Simulation summary

## ZrSSe on GaSe with the S plane at the interface (S-Zr-Se upward), AbbA AcB stacking, bottom-up stacking notation, uppercase anions, strained into a commensurate 1×1 cell
rev-vdW-DF2 results
remark: not checked against measurements; sensitive to the choice of valence shells
total energy relative to the AbbA BaC-stacked bilayer: 57.27 meV per unit cell
vertical separation between the closest atomic planes of neighboring layers: 3.632 Å

## B3 AlAs, interstitial silicon atom (Siᵢ), ground-state configuration along the migration path
DFT (r2SCAN) results
remark: not checked against measurements
relaxation volume ΔV_rel of the +2 charge state, Fermi energy at the valence band edge: 12.6 Å^3
relaxation volume at charge +2, Fermi level at the bottom of the conduction band: 6.3 Å^3

## Al(N(CH3)2)3 adsorbed on Al-terminated θ-CuAl2(001) precovered with 8.2 Cl per nm², in-plane cell area 1.83 nm²
RPBE//rev-vdW-DF2 results
remark: a rough estimate, and no saddle; the path's top lies elsewhere
energy required to push the molecule through the adsorbed layer, relative to the gas: 4.09 eV

## cubic CTi (#225), cadmium diffusing by the vacancy mechanism, C-site species + V_C pair, chemical-potential range cut off by elemental precipitation or spontaneous vacancies, stability against other compounds not imposed
optB86b-vdW on r²SCAN geometries results
remark: the same calculation in r2SCAN missed its lab check; diffusion in real samples may be far faster
Ea for diffusion, equilibrium cv, Ti-rich: 3.02 eV
Ea for diffusion, equilibrium cv, C-rich: 3.89 eV

## Ta2C (P-3m1), Li migration by the vacancy mechanism, on Ta's site, paired with a vacancy of Ta
RPBE on r²SCAN geometries results
remark: not checked against measurements
binding energy of the solute–vacancy pair (positive values mean binding): 1.04 eV

## beta-Ga₂O₃, zinc-fluorine pair (Zn_Ga–F_O), charge +1, spin 1/2, on the Ga site with 4 O at a mean 1.84 Å and the O site with 3 Ga at a mean 1.91 Å, about C1 symmetry, nucleus: Ga with 6 O at 1.92 to 2.07 Å, 2.03 Å from the atom with the most spin
PBEsol on HSE06 geometries results
local spin population from Voronoi analysis: -0.004 electrons

## bare Pt(111) surface, ordered monolayer of the alcohol C4H10O (R-OH → RO* + ½ H2, R = butyl)
optB88-vdW on rev-vdW-DF2 geometries results
remark: not checked against measurements; a small difference, which magnifies errors
energy change per molecule added on taking the packing density from 3.75 to 4.28 per nm² (negative if energy is released): 0.3 eV
energy change per molecule added on taking the packing density from 4.28 to 5.00 per nm² (negative if energy is released): -0.1 eV

## Ge dangling bond (backed by two Si and one Ge) with added SH near the interface of SiO2 on relaxed Si0.5Ge0.5(001), 0.9 angstroms inside the Si₀.₅Ge₀.₅ from interface 1
HISS results
remark: one site in one model; shallow levels aren't counted; a lower structure may be missing
equilibrium defect charge state across the full band gap of Si₀.₅Ge₀.₅: 0.00 e

## cubic RuTi (#221), one O atom captured by the Ti monovacancy, O coordinated by 1 Ru and 4 Ti, one Ru atom displaced from its own site onto the Ti sublattice
r²SCAN+rVV10 on rescaled r²SCAN geometries results
remark: not checked against measurements
interstitial O–vacancy binding energy without zero-point correction (positive = attractive): 1.33 eV
zero-point-corrected vacancy binding energy E_bind of interstitial O (ZPE from r2SCAN, positive when binding is favorable): 1.33 eV

## amorphous InGaZnO₄ with a low mass density of 5.53 g cm⁻³, Ga atom (bonded to 5 O; to 6 O without the defect; 3.87 Å from the defect) at an O vacancy with one H 2.7 Å away (charge -1; as H on metal; the missing O was bonded to 1 Ga and 2 Zn; the metals nearest to the vacant site are Ga at 1.4 Å, Zn at 1.8 Å, Ga at 2.9 Å, Zn at 3.4 Å and Ga at 3.7 Å)
LAK on r²SCAN geometries results
remark: such values missed their lab check; a learned potential made the glass; metals trap two of the electrons, and in HSE06 such forms are almost never as stable as charge +1
⁷¹Ga NMR quadrupolar coupling parameter C_Q: -27.9 MHz

## hydroxylated monoclinic HfO2(-111), with 2.3 terminal OH and 2.3 bridging OH per nm², surface Hf atom (bonded to 6 O, and to O of the adsorbate; 1.7 Å below the adsorbate-free surface's top heavy atom) beside the adsorbed product of the step O-H* + O-Hf(OtBu)3* → (O)2Hf(OtBu)2* + tBuOH (earlier: Hf(OtBu)4 binds at O-H and loses OtBu as tBuOH), coverage 0.76 per nm²
PBEsol ΔSCF on r²SCAN+rVV10 geometries results
remark: its lab check passed, but had no case like this; its calibration, in a metal, may not carry over; the product may have lower forms; less sure for a transition metal in a compound
Hf 4f7/2 BE (vs. E_vac of the adsorbate-free surface, one-point calibration to experiment): 21.20 eV

## alpha-CaF₂, vacancy-mediated lithium diffusion on the calcium sublattice, path: the lowest for long-range travel, charge -3
DFT-PBEsol results
remark: the pair may not be bound; not checked against measurements
migration barrier Em: 1.63 eV
migration volume (positive if pressure raises the barrier): 8.1 Å^3
strain derivative of the migration barrier for biaxial strain in the (001) plane (tensile positive), minimum over orientations: -149 meV/%
biaxial strain sensitivity of the activation energy for migration, (001) plane, tension positive, signed maximum over orientations: 38 meV/%
min. dE_m/dε over orientations (uniaxial stress ∥ [110], tensile ε > 0): -61 meV/%
(∂Em/∂ε)_max over orientations, uniaxial stress along [110], tension positive: 55 meV/%

## reaction MoCp2Cl2* → Mo(cyclo[CCHCHCHCH])CpCl2* + H* on Mo(110) precovered with 24.0 B per nm², in-plane cell area 1.75 nm²
RPBE//rev-vdW-DF2 results
remark: the barrier may be too high, as the path starts above the reactants' lowest state; the search may have missed a lower arrangement of the layer; further bonds break past the saddle
intrinsic activation energy of the surface step, from the adsorbed reactant: 1.37 eV
ETS − E(gas-phase reactant): 0.71 eV

## reaction of F⁻ with the Si(SiH₃)₃–Cl cluster model of halogen-etched Si that breaks the Si–Cl bond in water, extra explicit waters: 2, etchant: 1 M, mechanism: associative
ωB97M-V/SMD//B3LYP-D4 results
remark: this method missed its lab check; the change with temperature is unreliable; rough, as its top isn't a saddle
ΔG‡(80 °C, largest rise from reactants or any earlier minimum): 34.2 kJ/mol
log10 of the per-bond transition state theory rate in s⁻¹ at 80 °C in 1 M etchant: 7.8

## α-cristobalite SiO₂(101) slab bearing 4.9 single silanols (≡Si-OH) per square nanometer of surface, band of the antisymmetric deformation of CH3 bonded to N (the lower in wavenumber of 2 such; one mode per cell) at the reacting site before the step O-Hf(NEtMe)(OH)2* + H2O → O-Hf(OH)3* + HNEtMe (earlier: Hf(NEtMe)4 binds at O-H and loses NEtMe as HNEtMe, then H2O replaces the grafted group's NEtMe with OH, releasing HNEtMe (twice)), in-plane cell area of 1.6 nm²
r²SCAN+rVV10 results
remark: such values missed their lab check in r2SCAN+rVV10
harmonic vibrational frequency: 1460 cm-1
harmonic frequency ω of the deuterated analog (D for H): 1049 cm-1

## gaseous GaCl2(hmds), name: (bis(trimethylsilyl)amido)dichlorogallium
binary-encounter-Bethe (BEB) theory on G0W0 levels//ωB97X-D3(BJ) results
remark: this method missed its lab check
peak electron-impact total ionization cross section (TICS): 36.8 Å²

## O vacancy holding one H in amorphous Sn-Zn oxide (Sn:Zn = 1:1), q = 0, H–Zn = 1.80 Å, H–Sn = 1.84 Å, nearest O at 2.36 Å from H
DFT (r2SCAN) results
remark: a learned potential made the glass
q_Bader(H): -0.40 e

## self-diffusion along the Σ9 (114)[1-10] symmetric tilt GB in fcc Au
DFT (r2SCAN) results
remark: this method missed its lab check
VFE of Au: 0.41 eV
formation energy E_f of the Au self-interstitial defect: 1.18 eV

## hexagonal B₂Ti (#191), cleavage along the (10-10) plane, isostructural with AlB₂, split between atomic planes initially 0.87 Å apart, exposing B on one face and Ti on the opposite face
DFT (r2SCAN) results
remark: not checked against measurements; r2SCAN probably overstates the clean faces' magnetism
relaxed work of separation W_sep in the 1×1 surface cell (both surfaces combined): 9.30 J m-2
rigid decohesion energy (sum over both surfaces, no relaxation): 10.38 J m-2
critical cleavage stress σc for rigid separation: 67.4 GPa
opening δ at σ_max: 0.53 Å
rigid decohesion energy per bond crossing the cleavage plane: 0.90 eV

## gaseous Cr(C6H6)(CO)3, name: (benzene)tricarbonylchromium
binary-encounter-Bethe (BEB) theory on Hartree-Fock orbitals with an ωB97M-V threshold results
remark: not checked against measurements; its ionization threshold is unsure
total ionization cross section at an incident electron energy of 8 eV: 0.248 Å²
total ionization cross section at an incident electron energy of 10 eV: 0.855 Å²
total ionization cross section at an incident electron energy of 12 eV: 1.63 Å²
total ionization cross section at an incident electron energy of 15 eV: 3.11 Å²
total ionization cross section at an incident electron energy of 20 eV: 6.89 Å²
total ionization cross section at an incident electron energy of 30 eV: 14.1 Å²

## polar orthorhombic (Pca21) ZrO₂ with Al on 3.12% of the cation sites and Cl on 1.56% of the anion sites, zero external stress, one special quasi-random Zr₃₁AlO₆₃Cl cell, domain-wall-free switching with interchange of the spacer and polar layers
r²SCAN+rVV10 results
remark: not checked against measurements
polarization switching barrier: 37.4 meV per formula unit
end-point energy difference of the switching path (final minus initial) at fixed dopant arrangement: 23.6 meV per formula unit
spontaneous polarisation along c, taken as half the switched charge: 46.6 μC cm⁻²

## cubic In₂O₃ (#206), bixbyite (Ia-3), pulled along [110], other stress components allowed to relax
DFT (r2SCAN) results
volume strain εV in tension at ε = 1%: 0.3 %
volume strain εV in tension at ε = 2.5%: 0.8 %
volume strain εV in tension at ε = 5%: 1.7 %
volume strain εV in tension at ε = 7.5%: 2.5 %
volume strain εV in tension at ε = 10%: 3.3 %
volume strain εV in tension at ε = 12.5%: 4.2 %

## Ni (Fm-3m), step along [010] on the (100) surface, unreconstructed, one layer high, from the vicinal (701) surface with terraces 12.1 Å wide, mean over the Ni atoms with 8 neighbours within 2.94 Å
DFT-PBEsol results
z − z_bulk (z along the outward normal of the vicinal surface): -0.06 Å
average change from bulk in the lengths of bonds to neighboring atoms: -1.1 %
occupied d-band center relative to the Fermi level: -1.71 eV
atomic moment μat: 0.73 Bohr magnetons

## one excess Hf atom in hydrogenated a-SiN at 20 at.% H, average of the lowest-energy sites of the cells
PBEsol on r²SCAN geometries results
remark: not checked against measurements; the glass is a bond-switching model
(4+/2+) charge transition level above the VBM: 0.25 eV
(2+/0) charge transition level above the VBM: 1.22 eV

## P grain-boundary diffusion in the (11-23)[1-100] symmetric tilt GB of HCP Ru
RPBE results
remark: the same calculation in r2SCAN missed its lab check
activation energy for migration of the P–vacancy pair on Ru sites along [1-100]: 1.40 eV
activation energy for migration of the P–vacancy pair on Ru sites along [11-2-2]: 1.61 eV
migration activation energy Em of interstitial(cy) P parallel to [1-100]: 0.83 eV
migration activation energy Em of interstitial(cy) P parallel to [11-2-2]: 1.71 eV

## a 5-atom Sn cluster on monolayer h-BN, lowest form found, unreacted with the surface
rev-vdW-DF2 results
remark: the same calculation in r2SCAN+rVV10 missed its lab check
energy gain per atom on clustering of isolated adatoms (positive if clustering is favourable): 2.06 eV
binding energy of one atom to the rest of the adsorbed cluster, relative to an isolated adatom (positive if bound): 2.50 eV
energy to split into supported clusters of 3 and 2 atoms: 3.78 eV

## zirconium replacing one host atom in the outermost plane of the aluminum (111) surface
rev-vdW-DF2 results
Zr height above the topmost atoms of the clean surface: 0.02 Å
deviation of the zirconium atom from the regular lattice position: 0.02 Å
distance between Zr and the closest Al atom: 2.86 Å
Bader charge of the zirconium atom: 0.73 e
maximum displacement of the host atoms: 0.06 Å

## W substituting for Si at the coincidence interface of Si-terminated CoSi2(111) with two sheets of graphene, one solute atom per 1.10 nm², matched at 3:7 surface cells, rotated by 10.9°, graphene strained by 0.1% and 0.1%
r²SCAN+rVV10 results
remark: not checked against measurements; an idealized interface, with no sites tried inside the graphene
E_seg^FS, substitutional solute from bulk CoSi₂ to the CoSi₂ fracture surface (negative = bound): -0.24 eV

## initially bare cubic TaN(100), then modified (added Cl: 1.3 per nm²), recoil ejection of Cl from the surface, outermost Cl atom with 1 Cl-Ta bond to the surface, recoil along the outward surface normal, 0.77 nm² cell, 0 K
r²SCAN molecular dynamics results
remark: not checked against measurements; the fragment may still share charge with the slab where its flight was stopped
recoil energy threshold: 4.53 eV
Eth(recoil)/E_removal(frozen atoms): 0.97

## wurtzite AlN (#186), cadmium incorporated on the aluminum sublattice (Cd_Al), charge +1, spin 1, about C1 symmetry, nucleus: Al with 4 N at 1.87 to 1.91 Å, 1.91 Å from the atom with the most spin
hybrid DFT (HSE06) results
remark: the isotropic part lacks core polarization
isotropic component of the aluminum-27 hyperfine interaction: -11.2 MHz
b(²⁷Al) = (A∥ − A_iso)/2: 0.48 MHz

## breaking of the silicon–oxygen bond of Si(OH)F₂-OSi(OH)₃, a cluster mimicking SiO₂, by the F⁻ anion with the NH₄⁺ cation in water, associative mechanism, 3 additional explicit waters, preformed etchant complex at 1 mol/L
PBE0-D3(BJ)/SMD//B3LYP-D4 results
remark: this method missed its lab check
ΔG‡(25 °C, largest rise from reactants or any earlier minimum): 65.8 kJ/mol
log10 k (Eyring, per bond, k in s⁻¹, 25 °C, 1 M preassociated etchant): 1.3

## cubic Ni₃Si (#221), lithium diffusing by the vacancy mechanism, occupying the Ni lattice site, associated with a missing Ni atom
optB86b-vdW on r²SCAN geometries results
remark: not checked against measurements
binding energy of the solute–vacancy pair (positive values mean binding): 0.04 eV